KNa2MgH5 [Immm] by PBE0-1/3 => calculated minimum direct band gap 5.793 eV
LaYGeSe [R3m] by PBEsol => lowest q = 0 optical phonon frequency ν_opt (minus sign if imaginary) 111.9 cm-1
ordered Mg0.25Zn0.75Se0.75Te0.25 [Cm] by PBEsol+D3 => average volume per atom 25 Å3/atom
RbPCl3F [P1] by r2SCAN => calculated minimum direct band gap 4.025 eV